Computed values

[r2SCAN] TbCr₂Si₂ (terbium chromium silicide) in #139: real permittivity ε′ at 633 nm = 15, imaginary part of the dielectric constant at a wavelength of 633 nm = 27
[r2SCAN] Zr6AlN in R-3: real permittivity ε′ at 633 nm = 0.14, imaginary part of the dielectric constant at a wavelength of 633 nm = 21
[r2SCAN] Sc₄TiCu₅ intermetallic in #123: real permittivity ε′ at 633 nm = -2.9, imaginary part of the dielectric constant at a wavelength of 633 nm = 8.4
[r2SCAN] ScHfSnC in P-3m1: real permittivity ε′ at 633 nm = 2.1, imaginary part of the dielectric constant at a wavelength of 633 nm = 18
[r2SCAN] BaCaRu₂Si₂ (barium calcium ruthenium silicide) in #99: real permittivity ε′ at 633 nm = 5.1, imaginary part of the dielectric constant at a wavelength of 633 nm = 10
[r2SCAN] Al₅S₈ (aluminum sulfide) in #216: real permittivity ε′ at 633 nm = 3.8, imaginary part of the dielectric constant at a wavelength of 633 nm = 0.22
[r2SCAN] Hf₆NiRh₅ intermetallic in #71: real permittivity ε′ at 633 nm = -4.3, imaginary part of the dielectric constant at a wavelength of 633 nm = 9.4
[r2SCAN] Au₂ZnGa intermetallic in #15: real permittivity ε′ at 633 nm = -25, imaginary part of the dielectric constant at a wavelength of 633 nm = 24
[r2SCAN] NdMnGe (neodymium manganese germanide) in #129: real permittivity ε′ at 633 nm = 6.7, imaginary part of the dielectric constant at a wavelength of 633 nm = 22
[r2SCAN] La₅Pd₂Ga intermetallic in #140: real permittivity ε′ at 633 nm = -8.2, imaginary part of the dielectric constant at a wavelength of 633 nm = 19
[r2SCAN] Ni₅Cu₃Zn₃ intermetallic in #1: real permittivity ε′ at 633 nm = -7.2, imaginary part of the dielectric constant at a wavelength of 633 nm = 18
[r2SCAN] La2PdGa10 in I4/mmm: real permittivity ε′ at 633 nm = -4.7, imaginary part of the dielectric constant at a wavelength of 633 nm = 29